Ti2N [P-31m], (11-20) surface, 10.2 Å film by HSE06 hybrid DFT -> DOS within ~0.2 eV of EF 0.528 states/eV per atom
RhNb [P21/m, no. 11], (010) slab, slab thickness = 9.1 Å by r2SCAN meta-GGA -> DOS within ~0.2 eV of EF 1.018 states/eV per atom
Y6As5Bi [C2/m, no. 12], (010) slab, slab thickness = 18.6 Å by r2SCAN+SOC -> DOS within ~0.2 eV of EF 0.142 states/eV per atom
ZnRhSr [Pnma, no. 62], (110) slab, slab thickness = 7.7 Å by r2SCAN meta-GGA -> DOS within ~0.2 eV of EF 0.489 states/eV per atom
SnRh2 [Pnma, no. 62], (001) slab, slab thickness = 4.0 Å by SOGGA -> DOS within ~0.2 eV of EF 1.600 states/eV per atom
NbRhAu [I4mm], (110) surface, 11.9 Å film by HSE06 hybrid DFT -> DOS within ~0.2 eV of EF 0.467 states/eV per atom
ZrYP2 [R-3m, no. 166] by rev-vdW-DF2 -> DOS within ~0.2 eV of EF 0.399 states/eV per atom, Fermi velocity averaged over the Fermi surface 6.113 10⁵ m/s
Ag2Cu3, (101) film, about 8 Å thick, with Ti for the outermost Ag by DFT (PBEsol) -> DOS within ~0.2 eV of EF 0.669 states/eV per atom, degree of spin polarisation around EF 10.80 %, maximum local spin moment 0.438 μ_B
Pd2CaSiP [I4mm, no. 107] by DFT (PBEsol) -> DOS within ~0.2 eV of EF 0.444 states/eV per atom, G_Hill 46.73 GPa, Young's modulus (Voigt–Reuss–Hill average) 124.6 GPa, second-order elastic constant C11 189.9 GPa, second-order elastic constant C12 59.01 GPa, second-order elastic constant C13 108.5 GPa
CoNb [P63/mmc, no. 194], (10-10) slab, slab thickness = 12.9 Å by DFT (PBEsol) -> DOS within ~0.2 eV of EF 1.336 states/eV per atom
Ru3PtAl4 [R-3m] by r2SCAN meta-GGA -> DOS within ~0.2 eV of EF 0.300 states/eV per atom
Sn4Ir3 [R-3m, no. 166] by DFT (PBEsol) -> DOS within ~0.2 eV of EF 0.414 states/eV per atom, G_Hill 55.21 GPa, Young's modulus (Voigt–Reuss–Hill average) 147.7 GPa, second-order elastic constant C11 200.9 GPa, second-order elastic constant C12 131.9 GPa, second-order elastic constant C13 112.7 GPa